Computed values

r²SCAN+rVV10//rev-vdW-DF2 predicts that the reaction CCCHO* + O* → CCCO* + OH* on Rh(100) (remark: the same calculation in rev-vdW-DF2 missed its lab check) has an E_TS − E_IS, with the reactants adsorbed separately as the initial state of 1.69 eV.

RPBE//rev-vdW-DF2 gives the reaction MoCp2Cl2* + H* → MoCp2Cl* + HCl* on Mo(110) precovered with 11.4 H per nm² (1.75 nm² cell) (remark: an adsorbed state may be short-lived; a lower path, on which other bonds change too, may exist; only an estimate, as no saddle converged) an E_TS − E_IS, with the reactants adsorbed separately as the initial state of 3.74 eV.